Simulation summary

We ran r2SCAN + transition-state theory on interstitial H in amorphous In-Zn-O with an In/Zn atomic ratio of 2/1 (168-atom sample no. 4) (remark: a learned potential made the glass; the activation energy is too high, to judge by measurements) and found that its log10 of the defect diffusivity in cm²/s, charge +1, 100 °C is -18.4, its log10 of the defect diffusivity in cm²/s, charge +1, 200 °C is -14.9, its log10 of the defect diffusivity in cm²/s, charge +1, 300 °C is -12.6 and its log10 of the defect diffusivity in cm²/s, charge +1, 400 °C is -11.0. We ran r2SCAN + transition-state theory on interstitial H in amorphous InGaZnO4 (cooled at 270 K/ps) (168-atom sample no. 7) (remark: a learned potential made the glass; the activation energy is too high, to judge by measurements) and found that its log10 of the defect diffusivity in cm²/s, charge +1, 100 °C is -16.1, its log10 of the defect diffusivity in cm²/s, charge +1, 200 °C is -13.1, its log10 of the defect diffusivity in cm²/s, charge +1, 300 °C is -11.1 and its log10 of the defect diffusivity in cm²/s, charge +1, 400 °C is -9.7. We ran HISS + transition-state theory with r2SCAN prefactors on interstitial H in amorphous In-W-Zn oxide (In:W:Zn = 3:1:2) (155-atom sample no. 1) (remark: a learned potential made the glass; the activation energy is too high, to judge by measurements on In-Ga-Zn oxides) and found that its log10 of the defect diffusivity in cm²/s, charge +1, 100 °C is -16.2, its log10 of the defect diffusivity in cm²/s, charge +1, 200 °C is -13.2, its log10 of the defect diffusivity in cm²/s, charge +1, 300 °C is -11.3 and its log10 of the defect diffusivity in cm²/s, charge +1, 400 °C is -9.9. When missing oxygen atom in amorphous In-Ga-Zn oxide with In, Ga and Zn in the atomic ratio 2:1:2 (mean over samples) is calculated with HISS + transition-state theory with r2SCAN prefactors (remark: a learned potential made the glass; not checked against measurements), the common logarithm of the defect's effective diffusion coefficient in cm² s⁻¹, 100 °C, EF = EC, trapping at charge 0 included is -24.5 and the common logarithm of the defect's effective diffusion coefficient in cm² s⁻¹, 200 °C, EF = EC, trapping at charge 0 included is -19.5. When interstitial H in amorphous Ga-Zn-O with an Ga/Zn atomic ratio of 1/1 (162-atom sample no. 4) is calculated with HSE06 + transition-state theory with r2SCAN prefactors (remark: a learned potential made the glass; the activation energy is too high, to judge by measurements), the common logarithm of the defect's effective diffusion coefficient in cm² s⁻¹, 100 °C, EF = EC, trapping at charge -1 included is -16.3, the common logarithm of the defect's effective diffusion coefficient in cm² s⁻¹, 200 °C, EF = EC, trapping at charge -1 included is -13.1, the common logarithm of the defect's effective diffusion coefficient in cm² s⁻¹, 300 °C, EF = EC, trapping at charge -1 included is -11.0 and the common logarithm of the defect's effective diffusion coefficient in cm² s⁻¹, 400 °C, EF = EC, trapping at charge -1 included is -9.7.